Calculations on a neutral In vacancy (V$_\text{In}$) (2-fold site) in Co$_{2}$In$_{9}$K in P6/mmm, #191 (24 atoms per supercell, pure elements as reference) with PBEsol (remark: doubtful: it includes the strain energy of another functional's geometry) yield a formation energy E$_{f}$ of 1.97 eV. Calculations on a neutral La vacancy (V$_\text{La}$) in LaO$_{3}$Y in P2$_{1}$/m, #11 (30 atoms per supercell, pure elements as reference) with RPBE (remark: doubtful: it includes the strain energy of another functional's geometry) yield a formation energy E$_{f}$ of 11.22 eV. Calculations on a neutral N vacancy (next to 3 Mo and 3 W) in WMo3N4 in P-6m2 (32-atom cell, from the pure elements) with PBE yield a formation energy E$_{f}$ of 1.46 eV. Calculations on a neutral Ga vacancy (V$_\text{Ga}$) (site 5 of 8) in ordered GaTe$_{0.5}$Se$_{0.5}$ in P3m1, #156 (48 atoms per supercell, pure elements as reference) with PET-MAD-S 1.6+D3(BJ) (machine-learned potential) yield a formation energy E$_{f}$ of 2.34 eV. With rev-vdW-DF2, we obtain for neutral Se on the W site (Se$_\text{W}$) in ordered W$_{0.5}$Mo$_{0.5}$SeS in P$\bar{6}$m2, #187 (24 atoms per supercell, pure elements as reference) a formation energy E$_{f}$ of 5.61 eV. With PET-OMAD-S (machine-learned potential), we obtain for a neutral Ga interstitial in Ga3Al2P5 in Cm (30-atom cell, from the pure elements) a formation energy E$_{f}$ of 2.66 eV. With LDA, we obtain for a neutral Si vacancy (V$_\text{Si}$) (site 2 of 8) in GeSi$_{2}$ in Cm, #8 (36-atom host supercell, Ge-rich regime) (remark: doubtful: it includes the strain energy of another functional's geometry) a formation energy E$_{f}$ of 3.41 eV. Calculations on a neutral N vacancy (V$_\text{N}$) (site 2 of 2) in β-N$_{4}$Si$_{3}$ in P6$_{3}$/m, #176 (42-atom host supercell, Si-rich regime) with LDA (remark: doubtful: it includes the strain energy of another functional's geometry) yield a formation energy E$_{f}$ of 3.66 eV. Calculations on neutral Sn on the Se site (Sn$_\text{Se}$) (site 5 of 6) in HfPtSe$_{6}$Sn in P3m1, #156 (36 atoms per supercell, pure elements as reference) with MACE-MPA-0+D3(BJ) (machine-learned potential) yield a formation energy E$_{f}$ of 0.98 eV. Calculations on a neutral Ga vacancy in CuAu-I ordered InGaAs2 in P-4m2 (32-atom cell, from the pure elements) with MACE-MPA-0 (machine-learned potential) yield a formation energy E$_{f}$ of 1.97 eV. Calculations on a neutral Lu-on-Ru antisite in LuRu2Si2 in I4/mmm (25-atom cell, from the pure elements) with PBE yield a formation energy E$_{f}$ of 2.66 eV. With PBEsol, we obtain for neutral Ta on the P site (Ta$_\text{P}$) in ordered Ta$_{0.5}$Nb$_{0.5}$PO$_{5}$ in P4mm, #99 (28 atoms per supercell, pure elements as reference) (remark: doubtful: it includes the strain energy of another functional's geometry) a formation energy E$_{f}$ of -0.74 eV. With r2SCAN+rVV10, we obtain for a neutral Sb vacancy (V$_\text{Sb}$) (site 5 of 5) in BiSb$_{5}$Te$_{9}$ in P1, #1 (30 atoms per supercell, pure elements as reference) (remark: doubtful: it includes the strain energy of another functional's geometry) a formation energy E$_{f}$ of 1.70 eV. With SevenNet-l3i5 (machine-learned potential), we obtain for neutral Ga on the In site (Ga$_\text{In}$) (site 1 of 2) in ordered InGa$_{0.5}$Al$_{0.5}$O$_{3}$ in R3, #146 (40 atoms per supercell, pure elements as reference) a formation energy E$_{f}$ of -0.41 eV. Calculations on a neutral Zn vacancy (V$_\text{Zn}$) (site 2 of 4) in MgO$_{3}$Zn$_{2}$ in P3m1, #156 (36 atoms per supercell, pure elements as reference) with PBE yield a formation energy E$_{f}$ of 5.40 eV. With LDA, we obtain for neutral Hf on the Si site (Hf$_\text{Si}$) (site 2 of 2) in ordered Hf$_{0.5}$Zr$_{0.5}$SiO$_{4}$ in I$\bar{4}$m2, #119 (36 atoms per supercell, pure elements as reference) (remark: doubtful: it includes the strain energy of another functional's geometry) a formation energy E$_{f}$ of 0.85 eV. With PET-MAD-S 1.6 (machine-learned potential), we obtain for a neutral H interstitial in MgGa3 in P63/mmc (24-atom cell, Mg-rich) a formation energy E$_{f}$ of 0.42 eV. Calculations on a neutral Si vacancy (V$_\text{Si}$) (next to 4 Ge, 1 Si and 5 W) in Ge$_{2}$Si$_{4}$W$_{3}$ in Fmm2, #42 (27 atoms per supercell, pure elements as reference) with PBEsol yield a formation energy E$_{f}$ of 2.21 eV. With LAK, we obtain for a neutral In vacancy (site 2 of 2) in In2Al3As5 in Cm (30-atom cell, from the pure elements) (remark: doubtful: it includes the strain energy of another functional's geometry) a formation energy E$_{f}$ of 3.49 eV. Calculations on neutral In on the Sc site (In$_\text{Sc}$) in ordered Sc$_{0.25}$In$_{0.75}$N in P4/mmm, #123 (biaxially strained by -3% in the (001) plane, supercell of 32 atoms, pure-element chemical potentials) with SevenNet-0 (machine-learned potential) yield a formation energy E$_{f}$ of 4.61 eV. With PBEsol, we obtain for the neutral Ga self-interstitial (Ga$_\text{i}$) in ordered Ga$_{0.25}$Al$_{0.75}$As in Amm2, #38 (64 atoms per supercell, pure elements as reference) (remark: doubtful) a formation energy E$_{f}$ of 2.32 eV. Calculations on neutral Zn on the Mg site (Zn$_\text{Mg}$) in ordered Mg$_{0.25}$Zn$_{0.75}$O in Pm, #6 (32 atoms per supercell, pure elements as reference) with PBE (remark: doubtful: it includes the strain energy of another functional's geometry) yield a formation energy E$_{f}$ of 2.15 eV. With PBE, we obtain for neutral Ga on the Al site (Ga$_\text{Al}$) (site 2 of 5) in Al$_{5}$As$_{6}$Ga in Cm, #8 (36 atoms per supercell, pure elements as reference) (remark: doubtful) a formation energy E$_{f}$ of 0.30 eV. With SevenNet-l3i5+D3(BJ) (machine-learned potential), we obtain for a neutral Al vacancy (V$_\text{Al}$) in AlInO$_{3}$ in R3c, #161 (40 atoms per supercell, pure elements as reference) a formation energy E$_{f}$ of 11.67 eV.